{"compound": "ordered Sn0.5Si0.5O2", "space_group": "I4_1md", "method": "DFT-PBE", "hole effective mass (harmonic mean over directions) [m0]": 1.462}